{"compound": "TiMoN2", "space_group": "Amm2", "method": "PET-OMat-S (machine-learned potential)", "isotropic shear modulus μ (Hill approximation) [GPa]": 214.4, "Young's modulus (Voigt–Reuss–Hill average) [GPa]": 524.8, "isotropic Poisson ratio (VRH)": 0.224, "polycrystalline longitudinal sound velocity [km s⁻¹]": 9.132, "transverse acoustic velocity v_T in polycrystalline form [km s⁻¹]": 5.449, "Debye temperature (elastic) [K]": 836.9}
{"compound": "YScSeS", "space_group": "Cm", "method": "rMS-RPBEl", "N(E) within ~0.4 eV of E_F [states/eV per atom]": 0.303}
{"compound": "AlSbO4", "space_group": "P21/c", "system": "on the lattice of ScSbO4", "method": "HSE06", "computed E_g^dir [eV]": 2.384}
{"compound": "Ge5S2Te3", "space_group": "Cm", "method": "LDA", "isotropic shear modulus μ (Hill approximation) [GPa]": 30.11, "Young's modulus (Voigt–Reuss–Hill average) [GPa]": 74.59, "isotropic Poisson ratio (VRH)": 0.239, "polycrystalline longitudinal sound velocity [km s⁻¹]": 3.888, "transverse acoustic velocity v_T in polycrystalline form [km s⁻¹]": 2.278}